Calculated properties

surface-bound CH<sub>3</sub>O on the (10-11) facet of ruthenium, periodic surface cell of 0.93 square nanometres | optB88-vdW//rev-vdW-DF2 | mean formation energy per adsorbate at 1.1 per nm², referenced to CH<sub>4</sub>(g), H<sub>2</sub>O(g) and H<sub>2</sub>(g) 0.01 eV | mean formation energy per adsorbate at 3.2 per nm², referenced to CH<sub>4</sub>(g), H<sub>2</sub>O(g) and H<sub>2</sub>(g) 0.18 eV | mean formation energy per adsorbate at 4.3 per nm², referenced to CH<sub>4</sub>(g), H<sub>2</sub>O(g) and H<sub>2</sub>(g) 0.23 eV | mean formation energy per adsorbate at 6.5 per nm², referenced to CH<sub>4</sub>(g), H<sub>2</sub>O(g) and H<sub>2</sub>(g) 0.27 eV | mean formation energy per adsorbate at 7.6 per nm², referenced to CH<sub>4</sub>(g), H<sub>2</sub>O(g) and H<sub>2</sub>(g) 0.33 eV | mean formation energy per adsorbate at 8.6 per nm², referenced to CH<sub>4</sub>(g), H<sub>2</sub>O(g) and H<sub>2</sub>(g) 0.41 eV
Si at the coincidence interface of Cu(111) with C-terminated 3C-SiC(-1-1-1), one solute atom per 0.72 nm², matched at 13:9 surface cells, rotated by 13.9°, SiC strained by -1.4% and -1.4% | RPBE (remark: the same calculation in r2SCAN missed its lab check; an idealized interface, with no sites tried inside the SiC; includes a transfer of charge that parted faces wouldn't have) | change in Griffith work of interfacial separation per solute atom (Rice-Wang, negative if embrittling), solute on the SiC fracture surface -0.66 eV
underdense amorphous InGaZnO<sub>4</sub> of density 5.53 g/cm³, Zn atom (bonded to 4 O; 2.70 Å from the defect) at an O vacancy holding one H (charge +1; as H on metal; the missing O was bonded to 1 In, 2 Ga and 1 Zn; nearest metals Ga at 1.7 Å, In at 2.5 Å, Ga at 2.6 Å, Zn at 2.7 Å and Ga at 3.4 Å) | LAK on r2SCAN geometries (remark: such values missed their lab check; a learned potential made the glass) | ⁶⁷Zn quadrupole coupling C_Q (eQV_zz/h) -35.2 MHz
gas-phase reaction [InEtCl2]2 → 2 InEtCl2 | CCSD(T)//PBE0-D3(BJ) | enthalpy of dissociation at 298 K 138.6 kJ/mol
F–H bond scission in adsorbed HF on Mo(110) with a F precoverage of 7.1 × 10^14 cm⁻², periodic surface cell of 1.12 square nanometres | harmonic transition-state theory on RPBE//rev-vdW-DF2 (remark: the layer rearranges into a higher form than its reference, and a lower one may exist; an adsorbed state may be short-lived; the reactant is unbound in this method, so this means little) | log10 k<sub>fwd</sub> (s⁻¹) at 200 °C 8.6 | log10 k<sub>fwd</sub> (s⁻¹) at 300 °C 9.4 | log10 k<sub>fwd</sub> (s⁻¹) at 400 °C 10.0
reaction of the F⁻ anion with VO(OH)<sub>2</sub>–OVO(OH)<sub>2</sub> (model compound for V<sub>2</sub>O<sub>5</sub>) that cleaves the V–O linkage in water, 1 M etchant, 3 more waters treated explicitly, bond from the metal to the incoming group forms first | LC-ωPBE-D3(BJ)/SMD//B3LYP-D4 (remark: this method missed its lab check; the metal has fewer neighbors than in many solids, so may react far more easily than its film; the metal may hold too few waters; ωB97M-V's barriers on metals are below measured ones; forms with a further bridge, which can be much lower, were left out) | ΔG‡ at 25 °C (maximum rise in G from the reactants or any prior minimum) 37.2 kJ/mol | log10 of the reaction rate per bond in 1/s from the Eyring equation at 25 °C with 1 M etchant 6.3
amorphous multicomponent oxide with In, Ga and Zn cations in a mole ratio of 1:1:4, Zn atom (neighbours O at 1.91, 1.98 and 2.06 Å; nearest metal Zn at 2.86 Å; 1.83 Å from the defect) with the most spin in its sphere at an O vacancy (charge +1; the missing O was bonded to 4 Zn; nearest metals Zn at 1.8 Å, Zn at 1.9 Å, Zn at 2.0 Å, Zn at 2.3 Å and Ga at 3.5 Å) | LAK on r2SCAN geometries (remark: not checked against measurements; a learned potential made the glass; the isotropic part lacks core polarization; this form is never the stable one in HSE06) | Fermi contact term a<sub>iso</sub> for ⁶⁷Zn 219 MHz | ⁶⁷Zn hyperfine principal value (smallest in magnitude) 208 MHz | intermediate-magnitude principal component of the zinc-67 hyperfine interaction 210 MHz | principal ⁶⁷Zn HFCC (largest in magnitude) 238 MHz
gas-phase ion-pair formation e⁻ + Ru(CO)4(NMe3) → Ru(CO)3(NMe3)⁻ + CO⁺ + e⁻ | r2SCAN-D4//ωB97X-D3(BJ) (remark: not checked against measurements) | thermochemical threshold at 0 K 14.30 eV
Zn<sub>0.67</sub>Mg<sub>0.33</sub>O (wurtzite), Zr content 2.08% of cation sites, compensating cation vacancies 2.08% of cation sites, σ = 0, single SQS configuration, Zn<sub>30</sub>Mg<sub>16</sub>ZrO<sub>48</sub> | r2SCAN+rVV10 | cell volume divided by the number of cation sites 23.47 Å³ | c/a axial ratio 1.554 | mean wurtzite internal parameter u 0.3987
single gas-phase pair of neutral Kr and Hg atoms, spin-polarized (unrestricted), lowest state found | scalar-relativistic CCSD(T) (remark: unlike r2SCAN's) | net number of unpaired spins at a separation of 0.6 Å 0.00 | net number of unpaired spins at a separation of 0.7 Å 0.00
F-containing amorphous Al<sub>2</sub>O<sub>3</sub> (restructured, HF uptake of 7.2 molecules nm⁻²), in-plane supercell area: 1.11 nm2 | r2SCAN+rVV10 (remark: a rebuilt layer, which a real surface needn't reach; from a provisional projection; one patch of a glass that a learned potential made) | bond-averaged ICOHP before surface treatment for the retained back bonds to aluminum of a raised surface oxygen atom binding 2 added H -5.32 eV | average ICOHP of the intact O–Al back bonds after modification for a lifted surface O atom bonded to 2 added H -4.24 eV
β-Ga<sub>2</sub>O<sub>3</sub> [C2/m], C on the O site, threefold (two tetrahedral Ga neighbors) O site, neutral, C relaxed off the site, 1e20 defects/cm³, 300 K, relaxation-time approximation | r2SCAN + T-matrix and Boltzmann transport (remark: this method missed its lab check) | 50% accumulation frequency of the lattice thermal conductivity 2.1 THz | phonon mean free path at 50% cumulative thermal conductivity 90 nm
Al(iPr-amd)(CH<sub>3</sub>)<sub>2</sub>* dissociation on Al/Co-terminated CoAl(110) (forming Al(CH<sub>3</sub>)<sub>2</sub>* + iPr-amd*), iPr-amd: N,N'-diisopropylacetamidinate | optB88-vdW//rev-vdW-DF2 (remark: the same calculation in rev-vdW-DF2 missed its lab check) | activation energy from the adsorbed reactant 0.10 eV | transition-state energy relative to the gas-phase reactant -1.31 eV
hydroxylated m-ZrO<sub>2</sub>(-111) with 4.5 × 10¹⁴ bridging OH/cm², reaction [C4H10O3P]H* + Ru(EtCp)2 → [C4H10O3P]Ru(EtCp)* + EtCpH (Ru(EtCp)2 = bis(ethylcyclopentadienyl)ruthenium) at a full inhibitor layer of butylphosphonic acid (bound by BuPO3H2 + OH* → PC4H10O3* + H2O; 4.5 per nm²), less one molecule per cell,, 1.33 nm² periodic slab model | rev-vdW-DF2//r2SCAN+rVV10 (remark: not checked against measurements; from a constrained structure, not a true saddle; the reference layer relaxed to a lower form) | saddle-point energy relative to the isolated reactants 2.05 eV | activation energy from the adsorbed state 2.94 eV
2H-WSe<sub>2</sub> [P6<sub>3</sub>/mmc], As on the Se site, using elemental reference phases for the atomic chemical potentials | HSE (remark: not checked against measurements) | E<sub>form</sub> (E<sub>F</sub> at midgap) 1.06 eV | equilibrium charge state for a mid-gap Fermi level -1 e | E<sub>f</sub>(q = 0, E<sub>F</sub> = E<sub>VBM</sub>) 1.66 eV | E<sub>f</sub>(q = -1, E<sub>F</sub> = E<sub>VBM</sub>) 1.81 eV
reaction VI<sub>4</sub>(g) + e⁻ → VI<sub>3</sub>⁺(g) + I⁻(g) + e⁻ | ωB97M-V//ωB97X-D3(BJ) (remark: not checked against measurements) | thermochemical threshold at 0 K 7.25 eV